Task: estimate the r2SCAN+rVV10 result for tetragonal (P42/nmc) ZrO2 with Ni on 3.12% of the cation sites and compensating vacancies on 1.56% of the O sites (stress-free, one quasi-random Zr31NiO63 cell).
Answer: mean Born effective charge on Ni atoms 2.22 e, mean Born effective charge on Zr atoms 5.42 e and mean Born effective charge on O atoms -2.70 e